r²SCAN predicts that Si: silicon with 1 As and 1 B added, and 3 Si removed, structure 59b9f2 has an energy relative to the initial configuration of -0.43 eV.
PBEsol predicts that SiC: 4H-SiC with 4 C and 1 H added, structure c54f9f has an energy relative to the initial configuration of -6.96 eV.
PBEsol gives HfO2: the (−111) surface of monoclinic HfO2 with 2 F, 2 N, 1 O and 1 H added, structure a6862b an energy relative to the initial configuration of -0.75 eV.
PBEsol predicts that GaN: GaN with 1 C and 3 F added, in charge state −1, structure d5d169 has an energy relative to the initial configuration of -1.67 eV.
PBEsol gives Ru: the Ru(0001) surface with 1 O and 2 H added, structure a32b97 an energy relative to the initial configuration of -0.26 eV.